Calculations on monoclinic Ca₂RhTiO₆ (space group P2₁/c) with r2SCAN meta-GGA yield a mean Ca on-site force constant of 110 N/m, a mean Rh on-site force constant of 540 N/m, a mean Ti on-site force constant of 214 N/m and a mean O on-site force constant of 175 N/m.

With r2SCAN meta-GGA, we obtain for triclinic BaSbF₇ (space group P1̄) a mean Ba on-site force constant of 91 N/m, a mean Sb on-site force constant of 817 N/m and a mean F on-site force constant of 147 N/m.

With r²SCAN+rVV10, we obtain for orthorhombic GaAlCl₄ (space group Pnna) a mean Ga on-site force constant of 17 N/m, a mean Al on-site force constant of 257 N/m and a mean Cl on-site force constant of 87 N/m.

Calculations on tetragonal BaAg₂Sn₂ (space group I4/mmm) with r2SCAN meta-GGA yield a mean Ba on-site force constant of 55 N/m, a mean Ag on-site force constant of 52 N/m and a mean Sn on-site force constant of 90 N/m.

With r2SCAN meta-GGA, we obtain for orthorhombic Na₂PtO₂ (space group Immm) a mean Na on-site force constant of 64 N/m, a mean Pt on-site force constant of 376 N/m and a mean O on-site force constant of 205 N/m.

With r2SCAN meta-GGA, we obtain for trigonal BaZnBe₂(BO₃)₂F₂ (space group P3̄) a mean Ba on-site force constant of 110 N/m, a mean Zn on-site force constant of 130 N/m, a mean Be on-site force constant of 271 N/m, a mean B on-site force constant of 638 N/m, a mean O on-site force constant of 364 N/m and a mean F on-site force constant of 120 N/m.

Calculations on K2PtC2 (space group P-3m1) with r2SCAN meta-GGA yield a mean K on-site force constant of 32 N/m, a mean Pt on-site force constant of 224 N/m and a mean C on-site force constant of 512 N/m.

Calculations on tetragonal In₂SeS₂ (space group I4₁md) with r²SCAN+rVV10 yield a mean In on-site force constant of 162 N/m, a mean Se on-site force constant of 103 N/m and a mean S on-site force constant of 134 N/m.